First-principles data

Formula  Symmetry  Theory  Calculated spin-orbit-corrected G0W0 minimum direct gap [eV]  Calculated G0W0+SOC direct–fundamental gap difference [eV]
Ga<sub>2</sub>GeTe  Pmn2<sub>1</sub>  G0W0@r²SCAN (with r²SCAN's spin-orbit coupling added)  0.44  0.00
anatase-type SnO<sub>2</sub>  -  G0W0@r²SCAN (with r²SCAN's spin-orbit coupling added)  4.40  0.47
Na4CdP2  C2  G0W0@r²SCAN (with r²SCAN's spin-orbit coupling added)  1.48  0.00
PbTa<sub>2</sub>O<sub>6</sub>  P4/mmm  G0W0@r²SCAN (with r²SCAN's spin-orbit coupling added)  4.25  0.53
rutile-type SiO<sub>2</sub>  -  G0W0@r²SCAN  9.14  0.00
BaGe<sub>2</sub>TeSe<sub>4</sub>  I4<sub>1</sub>22  G0W0@r²SCAN (with r²SCAN's spin-orbit coupling added)  2.09  0.00
rutile HfO2  P42/mnm  G0W0@r²SCAN (with r²SCAN's spin-orbit coupling added)  6.23  0.00
Be<sub>2</sub>AlVO<sub>6</sub>  Cm  G0W0@r²SCAN  1.97  0.20